Computed values

compound & symmetry & functional & remark & bulk modulus [GPa] \\
\hline
HfSe2 & P6_3/mmc, #194 & PBE+D3(BJ) & - & 41 \\
Sn2SbI & P-6m2, #187 & r²SCAN & doubtful: differences from other cells or methods may come from unequal k-meshes, smearings or other settings & 33 \\